Computed values

[r²SCAN+rVV10] borosilicate glass with a 4:15 molar ratio of boron to silicon (model composition Si30B8O72), reaction Si-O + HF → Si-F + H-O of one molecule with one Si-O bond, transition structure for scission of a representative 1.61 Å bond in a 148° Si–O–Si bridge, target Si bound to 4 O, departing O to 2 Si (remark: the glass is a bond-switching model): Bader charge on Si at the site of attack = 3.28 e, q_Bader(leaving O) = -1.56 e, Bader effective charge of the F atom originating from the molecule = -0.81 e, partial charge (Bader) on the transferred H = 0.69 e
[r²SCAN+rVV10] low-k organosilicate glass (SiCOH) with a 2:3 CH3:Si ratio (Si27C18O45H54 supercell), reaction Si-O + HCl → Si-Cl + H-O of one molecule with one Si-O bond, in the final state of the reaction at Si in 4-fold O coordination, cleaving a typical 1.62 Å bond to O that linked 2 Si at an angle of 145° (remark: the glass is a bond-switching model): Bader charge on Si at the site of attack = 3.20 e, q_Bader(leaving O) = -1.46 e, Bader effective charge of the Cl atom originating from the molecule = -0.76 e, partial charge (Bader) on the transferred H = 0.64 e
[r²SCAN+rVV10] BPSG oxide with atomic ratios B/Si = 3/14 and P/Si = 2/14 (simulation cell Si28B6P4O75), reaction Si-O + HF → Si-F + H-O of one molecule with one Si-O bond, transition structure for scission of a representative 1.61 Å bond in a 137° Si–O–Si bridge, target Si bound to 4 O, departing O to 2 Si (remark: the glass is a bond-switching model; the highest of 2 saddles): Bader charge on Si at the site of attack = 3.27 e, q_Bader(leaving O) = -1.47 e, Bader effective charge of the F atom originating from the molecule = -0.86 e, partial charge (Bader) on the transferred H = 0.66 e
[r²SCAN+rVV10] carbon-bridged OSG (SiCOH) with bridging CH2:O = 1:3 (model Si32C16O48H32), reaction Si-C + HF → Si-F + H-C of one molecule with one Si-C bond, product configuration for scission of one 1.86 Å bond selected as typical, originally with 2 O and 2 C on the attacked Si and 2 H and 2 Si on the outgoing C, whose other bonds lay at 108°, 110° and 118° to it (remark: the glass is a bond-switching model): Bader charge on Si at the site of attack = 3.15 e, q_Bader(leaving C) = -0.75 e, Bader effective charge of the F atom originating from the molecule = -0.86 e, partial charge (Bader) on the transferred H = 0.01 e
[r²SCAN+rVV10] amorphous hydrogenated silicon carbonitride (a-SiCN:H) containing 21 at.% hydrogen (Si46N32C26H28 model), reaction Si-C + HF → Si-F + H-C of one molecule with one Si-C bond, at one 1.91 Å bond picked for a low product, with the attacked Si bonded to 2 N and 2 C, and the leaving C to 1 H and 3 Si at angles of 84°, 114° and 122° to the bond, before the molecule comes (remark: the glass is a bond-switching model): Bader charge on Si at the site of attack = 2.94 e, q_Bader(leaving C) = -2.09 e
[r²SCAN+rVV10] a-SiN:H with 20 at.% H (Si44N62H26 model), reaction Si-H + NH3 → Si-NH2 + H2 of one molecule with one Si-H bond, at one 1.48 Å bond picked as typical, with the attacked Si bonded to H at 1.48, N at 1.73, N at 1.74 and N at 1.81 Å, and the leaving H to 1 Si, in the product (remark: the glass is a bond-switching model): Bader charge on Si at the site of attack = 3.08 e, Bader effective charge of the N atom originating from the molecule = -1.64 e
[r²SCAN+rVV10] Si32P4O74 model of phosphosilicate glass with one phosphorus atom per eight silicon atoms, reaction Si-O + HBr → Si-Br + H-O of one molecule with one Si-O bond, pre-reaction complex at a representative 1.62 Å Si–O bond, attacked Si coordinated by 4 O, leaving O by 2 Si at 148° to that bond (remark: the glass is a bond-switching model): Bader charge on Si at the site of attack = 3.28 e, q_Bader(leaving O) = -1.64 e, Bader effective charge of the Br atom originating from the molecule = -0.11 e, partial charge (Bader) on the transferred H = 0.16 e
[r²SCAN+rVV10] amorphous Si40C44H60 (SiC:H, [H] = 42 at.%), reaction Si-C + H2O → Si-OH + H-C of one molecule with one Si-C bond, at one 1.9 Å bond picked as typical, with the attacked Si bonded to 4 C, and the leaving C to 2 H and 2 Si at angles of 106°, 108° and 109° to the bond, before the molecule comes (remark: the glass is a bond-switching model): Bader charge on Si at the site of attack = 2.76 e, q_Bader(leaving C) = -1.39 e
[r²SCAN+rVV10] methyl-terminated OSG (SiCOH) with Me/Si = 1.0 (Si22C22O33H66 cell), reaction Si-O + H2 → Si-H + H-O of one molecule with one Si-O bond, product state for one representative 1.63 Å bond, attacked Si coordinated to 3 O and 1 C, leaving O coordinated to 2 Si at 148° to that bond (remark: the glass is a bond-switching model): Bader charge on Si at the site of attack = 3.02 e, q_Bader(leaving O) = -1.45 e, Bader charge q of the attacking H from the incoming molecule = -0.67 e, partial charge (Bader) on the transferred H = 0.63 e
[r²SCAN+rVV10] amorphous hydrogenated silicon carbonitride (a-SiCN:H) containing 39 at.% hydrogen (Si36N22C28H54 model), reaction Si-CH3 + HF → Si-F + CH4 of one molecule with one Si-CH3 bond, saddle-point configuration for scission of one 1.87 Å bond selected as typical, 2 N and 2 C on the attacked Si, 3 H and 1 Si on the outgoing C, whose other bonds start at 107°, 111° and 115° to it (remark: the glass is a bond-switching model): Bader charge on Si at the site of attack = 2.90 e, q_Bader(leaving C) = -0.61 e, Bader effective charge of the F atom originating from the molecule = -0.79 e, partial charge (Bader) on the transferred H = 0.45 e
[r²SCAN+rVV10] vitreous MgSiO3, reaction Si-O + H2O → Si-OH + H-O of one molecule with one Si-O bond, at one 1.62 Å bond picked as typical, with the attacked Si bonded to 4 O, and the leaving O to 1 Si and 2 Mg at angles of 98° and 130° to the bond, at the transition state (remark: a learned potential made the glass; other bonds change too; the attacked bond doesn't fully break): Bader charge on Si at the site of attack = 3.23 e, q_Bader(leaving O) = -1.46 e, Bader effective charge of the O atom originating from the molecule = -1.48 e, partial charge (Bader) on the transferred H = 0.62 e
[r²SCAN+rVV10] amorphous SiO2 network averaging 1/6 OH group per Si atom (model stoichiometry Si36O75H6), reaction Si-O + H2 → Si-H + H-O of one molecule with one Si-O bond, at one 1.63 Å bond picked for a low product, with the attacked Si bonded to 4 O, and the leaving O to 2 Si at an angle of 125° to the bond, in the product (remark: the glass is a bond-switching model): Bader charge on Si at the site of attack = 3.12 e, q_Bader(leaving O) = -1.46 e, Bader charge q of the attacking H from the incoming molecule = -0.66 e, partial charge (Bader) on the transferred H = 0.66 e
[r²SCAN+rVV10] silicon-rich hydrogenated amorphous silicon nitride (SiN:H) with 13% H (modelled as Si52N56H16), reaction Si-Si + HF → Si-F + H-Si of one molecule with one Si-Si bond, at one 2.44 Å bond picked for a low product, with the attacked Si bonded to 3 N and 1 Si, and the leaving Si to 3 N and 1 Si at angles of 90°, 114° and 119° to the bond, with the molecule beside it, before it reacts (remark: the glass is a bond-switching model): Bader charge on Si at the site of attack = 2.31 e, q_Bader(leaving Si) = 2.28 e, Bader effective charge of the F atom originating from the molecule = -0.81 e, partial charge (Bader) on the transferred H = 0.64 e
[r²SCAN+rVV10] a-SiBCN containing 8 at.% H (Si28B24N54C8H10 cell), reaction Si-N + H2 → Si-H + H-N of one molecule with one Si-N bond, at one 1.86 Å bond picked for a low transition state, with the attacked Si bonded to 3 N and 1 C, and the leaving N to 3 Si at angles of 107° and 119° to the bond, before the molecule comes (remark: the glass is a bond-switching model): Bader charge on Si at the site of attack = 2.89 e, q_Bader(leaving N) = -2.25 e
[r²SCAN+rVV10] organosilicate glass (SiCOH) with CH3/Si = 1/3 (Si30C10O55H30 model), reaction Si-CH3 + H2 → Si-H + CH4 of one molecule with one Si-CH3 bond, at one 1.83 Å bond picked for a low product, with the attacked Si bonded to 3 O and 1 C, and the leaving C to 3 H and 1 Si at angles of 110°, 111° and 112° to the bond, in the product (remark: the glass is a bond-switching model): Bader charge on Si at the site of attack = 3.13 e, Bader charge q of the attacking H from the incoming molecule = -0.66 e
[r²SCAN+rVV10] SiOₓ glass (x = 1.5, simulated as Si44O66), reaction Si-Si + H2O → Si-OH + H-Si of one molecule with one Si-Si bond, at one 2.31 Å bond picked as typical, with the attacked Si bonded to 1 O and 3 Si, and the leaving Si to 3 O and 1 Si at angles of 105°, 111° and 116° to the bond, in the product (remark: the glass is a bond-switching model): Bader charge on Si at the site of attack = 1.62 e, q_Bader(leaving Si) = 3.15 e, Bader effective charge of the O atom originating from the molecule = -1.50 e, partial charge (Bader) on the transferred H = -0.68 e
[r²SCAN+rVV10] amorphous SiOCN with 11% H (modelled as Si40O40N18C10H14), reaction Si-O + H2 → Si-H + H-O of one molecule with one Si-O bond, at one 1.66 Å bond picked for a low product, with the attacked Si bonded to 2 O, 1 N and 1 C, and the leaving O to 2 Si at an angle of 172° to the bond, before the molecule comes (remark: the glass is a bond-switching model): Bader charge on Si at the site of attack = 3.09 e, q_Bader(leaving O) = -1.64 e
[r²SCAN+rVV10] vitreous Si3N4, reaction Si-N + H2 → Si-H + H-N of one molecule with one Si-N bond, unreacted molecule adjacent to a 1.79 Å bond picked for a low-energy TS, target Si 4-fold coordinated by N, leaving N 3-fold by Si at 108° and 123° to the bond (remark: a learned potential made the glass): Bader charge on Si at the site of attack = 3.03 e, q_Bader(leaving N) = -2.29 e, Bader charge q of the attacking H from the incoming molecule = -0.05 e, partial charge (Bader) on the transferred H = 0.02 e
[r²SCAN+rVV10] amorphous SiO2 of ordinary density, built by bond switching, reaction Si-O + H2O → Si-OH + H-O of one molecule with one Si-O bond, at one 1.61 Å bond picked as typical, with the attacked Si bonded to 4 O, and the leaving O to 2 Si at an angle of 166° to the bond, in the product (remark: the glass is a bond-switching model; other bonds change too; the attacked bond doesn't fully break): Bader charge on Si at the site of attack = 3.28 e, q_Bader(leaving O) = -1.47 e, Bader effective charge of the O atom originating from the molecule = -1.48 e, partial charge (Bader) on the transferred H = 0.66 e
[r²SCAN+rVV10] fluorinated silica glass (SiOF) at 7 at.% F (simulated as Si36F8O68), reaction Si-O + H2O → Si-OH + H-O of one molecule with one Si-O bond, in the final state of the reaction at Si in 4-fold O coordination, cleaving a typical 1.63 Å bond to O that linked 2 Si at an angle of 130° (remark: the glass is a bond-switching model): Bader charge on Si at the site of attack = 3.26 e, q_Bader(leaving O) = -1.46 e, Bader effective charge of the O atom originating from the molecule = -1.48 e, partial charge (Bader) on the transferred H = 0.65 e
[r²SCAN+rVV10] Si42C10O64 model of amorphous silicon oxycarbide containing 9 at.% carbon and no hydrogen, reaction Si-O + HCl → Si-Cl + H-O of one molecule with one Si-O bond, at the saddle point, single site chosen for low TS energy (bond length 1.65 Å, attacked Si bound to 3 O and 1 C, leaving O bound to 2 Si at 92° to the reacting bond) (remark: the glass is a bond-switching model; the highest of 2 saddles): Bader charge on Si at the site of attack = 3.11 e, q_Bader(leaving O) = -1.55 e, Bader effective charge of the Cl atom originating from the molecule = -0.63 e, partial charge (Bader) on the transferred H = 0.58 e
[r²SCAN+rVV10] hydrogenated amorphous silicon (a-Si:H) containing 10% hydrogen (H12Si108 supercell), reaction Si-Si + HF → Si-F + H-Si of one molecule with one Si-Si bond, at one 2.45 Å bond picked for a low transition state, with the attacked Si bonded to 4 Si, and the leaving Si to 4 Si at angles of 102°, 114° and 118° to the bond, with the molecule beside it, before it reacts (remark: a learned potential made the glass): Bader charge on Si at the site of attack = -0.02 e, q_Bader(leaving Si) = 0.10 e, Bader effective charge of the F atom originating from the molecule = -0.80 e, partial charge (Bader) on the transferred H = 0.67 e